Calculated properties

| Formula | Space group | System | Theory | Remark | Result |
|---|---|---|---|---|---|
| ScNiC2 | P4/nmm | (100) facet, t_film = 8.3 Å | hybrid DFT (HSE06) | - | work function 3.7 eV |
| Ca3CoRhO6 | R-3c | neutral missing cobalt atom, 44-atom supercell, referenced to the pure elements | DFT-PBEsol | doubtful: the run may have ended in a false, metastable or unconverged electronic or spin state | defect formation energy 1.3 eV |
| PbMn2I6 | C2/m | isolated sheet, 1-layer slab | PBEsol+DMFT | - | largest lasting moment of a d shell in the paramagnet 4.881 μB; largest instantaneous moment of a d shell 4.892 μB |
| CaZn2AlSi | - | (100)-oriented film, thickness ≈ 12 Å, indexed as {100} in the underlying tetragonal cell | HSEsol+SOC | - | density of states within about 0.2 eV of the Fermi level 0.296 states/eV per atom |
| SrPtCu4 | P-6m2 | calcium-on-strontium substitution, sublattice concentration 1/6 | PET-OMat-S (machine-learned potential) | - | substitution energy -0.3 eV |
| ordered PdGe0.25Si0.75 | Pm | zinc-on-silicon substitution (site 3 of 3), sublattice concentration 1/12 | DFT (r2SCAN) | - | density of states within about 0.4 eV of the Fermi level 0.245 states/eV per atom |
| RbCu2Br3 | Cmcm | neutral missing bromine atom (5-fold site), supercell of 24 atoms | hybrid DFT (HSE06) | doubtful | computed widest gap near the Fermi level 1.434 eV |
| TaNbCo3Cu | Amm2 | molybdenum-on-tantalum substitution, sublattice concentration 1/6 | r2SCAN+SOC | - | density of states within about 0.4 eV of the Fermi level 1.236 states/eV per atom |